DFT results

1. chlorine substituting for aluminum at the Σ3 (112)[1-10] symmetric tilt grain boundary in L1_2 Al3Sc, most energetically favourable site, 1 impurity atom per 1.64 nm²: r2SCAN meta-GGA shortest Cl-Sc distance from the solute 2.65 Å, shortest Cl-Al distance from the solute 2.77 Å, Bader charge of the Cl solute -0.94 e, Voronoi volume of the Cl solute 19.6 Å³